First-principles data

| crystal | symmetry | case | method | remark | result | measured |
|---|---|---|---|---|---|---|
| Si2N2O | Cmc21 | Cu substituting for Si, 1 in 16 | HSE | - | calculated widest gap near the Fermi level 4.505 eV; calculated gap between filled and empty levels 1.221 eV; net spin moment of the cell 3 μB; largest spin moment on one atom 0.976 μB | - |
| cotunnite HfO₂ | - | cobalt-for-hafnium substitution (Co_Hf), 25% Co | DD-r²SCANH | doubtful: the cells may be in different spin or electronic states, so their differences needn't come from the stated change | calculated widest gap near the Fermi level 1.385 eV; calculated gap between filled and empty levels 1.353 eV | HfO2 (phase not stated): band gap 5.6 eV (approximate, gate dielectric) |
| Cd₄S₃Se(010) surface | Pmn2₁ | 14.4 Å film | HISS | - | ionization energy 6.72 eV | - |
| PbSSeSn | Cm | neutral selenium monovacancy (V_Se) (site 2 of 2), 36-atom cell | r²SCAN | - | calculated widest gap near the Fermi level 0.313 eV; calculated gap between filled and empty levels 0.313 eV | - |
| CuK₂NbSe₄(010) surface | Fddd | 6.7 Å film | HSE | - | electron affinity 2.58 eV | - |
| AgAl₂Ti | P4mm | neutral aluminum monovacancy (V_Al) (next to 8 Al and 4 Ti), 32-atom cell, from the pure elements | r²SCAN+D3(BJ)-ATM | - | formation energy 1.77 eV | - |
| Po₂Rb₃Se₂Ta(110) surface | Fmm2 | 17.0 Å film | HSE | - | electron affinity 2.91 eV | - |
| BaCu₂Ni(112̄0) surface | R3̄m | 4.2 Å film | PET-OMat-S (machine-learned potential) | - | surface energy 0.89 J/m2 | - |
| CsH₂I | Pmmn | - | r²SCAN | - | lattice constant a 5.499 Å; lattice constant b 5.688 Å; lattice constant c 8.088 Å; density 3.437 g/cm³; mean distance to the nearest neighbour 1.979 Å; shortest distance between two atoms 0.746 Å | - |
| Ge₂Sr | R3̄m | - | PET-OMAD-S (machine-learned potential) | - | elastic constant C44 40.89 GPa; Poisson's ratio (Hill average) 0.207; longitudinal speed of sound in a polycrystal 4.244 km/s; transverse speed of sound in a polycrystal 2.578 km/s; elastic Debye temperature 288.9 K | - |
| Ca₄Ga₈GeSn₃ | I4/mmm | - | PET-MAD-S 1.6 (machine-learned potential) | - | formation energy -0.30 eV/atom | - |
| AsHf₄P₁₅Zr₁₂ | I4/mmm | - | r²SCAN+rVV10 | - | density of states within about 0.4 eV of the Fermi level 0.430 states/eV per atom | - |